Computed values

We ran r²SCAN+rVV10//rev-vdW-DF2 on the surface reaction IrF6(ads) + B(ads) → IrF5(ads) + BF(ads) on Ir(211) bearing 3.7 preadsorbed B per nm² (1.09 nm² of surface per periodic cell) (remark: the same calculation in rev-vdW-DF2 missed its lab check on clean surfaces' barriers; the barrier may be too high, as the path starts above the reactants' lowest state; the clean surface's value is doubtful; it binds differently on the clean surface) and found that its energy of the transition state less that on the clean surface, both relative to the gas is -0.22 eV.
When the reaction chd* → cyclo[CH2CHCHCHCHCH]* + H* on Mo(110) precovered with 10.7 CO per nm² (1.12 nm² cell, chd: 1,3-cyclohexadiene) is calculated with optB88-vdW//rev-vdW-DF2 (remark: the same calculation in rev-vdW-DF2 missed its lab check on clean surfaces' barriers; it binds differently on the clean surface), the energy of the transition state less that on the clean surface, both relative to the gas is 2.61 eV.
We ran rev-vdW-DF2 on the reaction Ru(CH2CHCHCH2)(CO)3* → Ru(CH2CHCHCH)(CO)3* + H* on Ru(0001) precovered with 7.5 CO per nm² (1.59 nm² cell) (remark: this method missed its lab check on clean surfaces' barriers; it binds differently on the clean surface) and found that its energy of the transition state less that on the clean surface, both relative to the gas is 1.66 eV.
When the elementary step Rh(acac)3* → Rh(acac)2* + acac* on Rh(111) with 0.6 acac nm⁻² preadsorbed (1.57 nm² cell, acac: acetylacetonate) is calculated with rev-vdW-DF2 (remark: this method missed its lab check on clean surfaces' barriers; an earlier saddle may be higher; the clean surface's value is doubtful), the energy of the transition state less that on the clean surface, both relative to the gas is 0.66 eV.